Al$_{3}$InS$_{4}$ (space group Pm) / PBEsol (remark: doubtful: the cell and its end members may not have kept one structure) / InS–AlS mixing energy (Pnnm endmembers as reference) 2.969 meV atom⁻¹